Simulation summary

When Ga on Zr's site next to Ga on Zr's site in monoclinic ZrO2 (P21/c) (charge -1, spin 1/2, about C1 symmetry) is calculated with hybrid DFT (HSE06) (remark: this charge is never the stable one), the combined contribution of all gallium atoms to the net spin magnetisation is -0.01 electrons, the combined contribution of all oxygen atoms to the net spin magnetisation is 1.02 electrons and the combined contribution of all zirconium atoms to the net spin magnetisation is -0.01 electrons.
When a P–Mn defect pair (P_{N}–Mn_{Ga}) in hexagonal GaN (charge q = +2, electron spin 1, symmetry ≈ C_3v) is calculated with hybrid DFT (HSE06), the combined contribution of all gallium atoms to the net spin magnetisation is 0.09 electrons, the combined contribution of all manganese atoms to the net spin magnetisation is 2.36 electrons, the combined contribution of all nitrogen atoms to the net spin magnetisation is -0.32 electrons and the combined contribution of all phosphorus atoms to the net spin magnetisation is -0.13 electrons.